Computed values

A-lanthanum oxide, Zr_La center, charge 0, spin 1/2, about Cs symmetry, nucleus: O with 1 Zr at 2.17 Å and 3 La at 2.47 to 2.59 Å, 2.17 Å from the atom with the most spin; DD-PBE0 on HSE06 geometries (remark: this charge is never the stable one); a_iso(¹⁷O) -12.1 MHz; electron–nuclear dipolar coupling constant T for ¹⁷O (A∥ = A_iso + 2T) -1.59 MHz; oxygen-17 quadrupole coupling constant (QCC) -0.66 MHz; Voronoi spin population of the atom 0.018 electrons
reaction Ir(CH2CHCH2)(CO)3(g) + 19/4 O2(g) → Ir(s) + 6 CO2(g) + 2 H2(g) + 1/2 H2O(g); ωB97M-V with measured sublimation enthalpies (remark: this method missed its lab check); change in enthalpy on reaction, ΔH, at 298 K -21.44 eV
hydroxylated α-cristobalite SiO₂(101) (single silanols, 4.9 OH/nm²), reaction O-SiHCl2* + H2O2 → O-SiHCl(OOH)* + HCl (co-reactant's ligand exchange; following O-H* + SiHCl3 → O-SiHCl2* + HCl; the grafted Si is bonded to one O of the surface), slab area 1.63 nm² per cell; transition-state theory on r2SCAN+rVV10 (remark: this method missed its lab check on barriers; a higher saddle may lie on the way); log10 of the reaction rate per free site (s⁻¹) from the gas phase at 1 Torr and 100 °C 1.7; log10 of the reaction rate per free site (s⁻¹) from the gas phase at 1 Torr and 200 °C 1.2; log10 of the reaction rate per free site (s⁻¹) from the gas phase at 1 Torr and 300 °C 0.9; log10 of the reaction rate per free site (s⁻¹) from the gas phase at 1 Torr and 400 °C 0.7; log10(k/s⁻¹) from the adsorbed state at 100 °C 5.0; log10(k/s⁻¹) from the adsorbed state at 200 °C 6.2
ferroelectric lithium tantalate (space group R3c, No. 161), Ce_Ta center, at the chemical-potential limit giving the lowest formation energy, Δμ(Ce) = -8.97 eV, Δμ(Ta) = -8.51 eV (elemental references); r2SCAN with HSE06 band edges (remark: not checked against measurements); formation energy at the VBM for charge state +3 -0.08 eV; formation energy at the VBM for charge state +2 1.13 eV; formation energy at the VBM for charge state +1 1.99 eV; formation energy at the VBM for charge state -1 4.26 eV; formation energy at the VBM for charge state -2 8.60 eV; formation energy for E_F in the middle of the band gap 1.54 eV
HfO₂ (polar orthorhombic, No. 29) doped with La and Ta on 6.25% and 6.25% of the cation sites respectively, Hf₂₈La₂Ta₂O₆₄ SQS supercell, one configuration, matched to the polar phase's (001) plane at -2% biaxial strain, own lowest-energy orientation; r2SCAN (remark: not checked against measurements); min(a_pc, b_pc, c_pc) 4.968 Å; b_pc (a_pc ≤ b_pc ≤ c_pc) 5.168 Å; longest pseudocubic lattice constant 5.294 Å
hydroxylated bixbyite In2O3(111), with 3.4 bridging OH per nm², etch step *In + *OH + HF(g) + NH3(g) → *In-F + H2O(g) + NH3(g) (HF turning OH into H2O, with NH3 as the proton's relay), 1.78 nm² cell; r2SCAN+rVV10 (remark: the saddle covers only a later part of the step); zero-point energy correction to the barrier relative to the adsorbed reactant -0.04 eV; ZPE correction to the transition-state energy relative to the separated reactants 0.14 eV
HfSiO₄ glass, reaction Hf-O + CH3OH → Hf-OCH3 + H-O of one molecule with one Hf-O bond, at one representative 2.19 Å Hf–O bond, attacked Hf coordinated by 7 O, leaving O by 1 Si and 2 Hf at 87° and 136° to that bond; PBE0-D3(BJ) on r2SCAN+rVV10 geometries (remark: barely checked against measurements; a learned potential made the glass; other bonds change too; probably about 0.2 eV too low, to judge by coupled cluster on molecules; the search is unsure in glasses with a metal; the attacked bond doesn't fully break); E(TS) − E(free molecule) − E(empty glass) 2.05 eV
reaction Ni(CH3CH(CH2)CH3)(tmeda)Cl* → Ni(CH3C(CH2)CH3)(tmeda)Cl* + H* on Al-terminated Ni2Al3(10-11), tmeda: tetramethylethylenediamine; rev-vdW-DF2 (remark: this method missed its lab check; further bonds break past the saddle); reaction barrier measured from the adsorbed reactant 0.82 eV